Simulation summary

Boltzmann equation in PET-OMat, on a structure that the potential relaxed and DFT didn't, with Li's mass set to 63.5 gives LiMnVO₄ in Cmcm (temperature: 300, grain: 50, mass of: Li, mass: 63.5) a direction-averaged κ_L (50 nm grains, 300 K, MLIP phonon BTE, one element's mass altered) of 1.96 W/(m·K).